Computed values

## ScLiK2Br6 (space group Fm-3m, no. 225)
r2SCAN+rVV10 results
density: 3.45 g/cm³
cohesive energy: 3.57 eV/atom

## Bi2CaTe2S2 (space group R-3m, no. 166)
rev-vdW-DF2 results
density: 6.28 g/cm³